rev-vdW-DF2 predicts that (CH3)3CNH2 adsorbed on the MeCp-precovered Ru(0001) surface (1.9 MeCp/nm²) (periodic surface cell of 1.59 square nanometres) (remark: this method missed its lab check on clean surfaces) has an adsorption energy (negative if bound) of -1.12 eV.